First-principles data

[rev-vdW-DF2] MoO2I2 on the (111) surface of molybdenum (remark: a bond is so stretched that an adsorbate may be little more than its pieces; some starts fell apart, so it may be short-lived): shortest adsorbate-surface Mo-Mo bond length = 2.50 Å, d_min(I–Mo), adsorbate I to surface Mo = 2.72 Å, d_min(O–Mo), adsorbate O to surface Mo = 2.01 Å, molybdenum–iodine bond length in the adsorbate = 2.96 Å, maximum Mo-O bond length within the adsorbate = 2.02 Å
[rev-vdW-DF2] Mo((CH3)3CNH)(NH) adsorbed on Mo/N-terminated β-Mo2N(001): shortest adsorbate-surface Mo-Mo bond length = 2.61 Å, d_min(N–Mo), adsorbate N to surface Mo = 2.07 Å, max. C-C bond length (adsorbate) = 1.54 Å, maximum Mo-N bond length within the adsorbate = 2.11 Å, carbon–nitrogen bond length in the adsorbate = 1.50 Å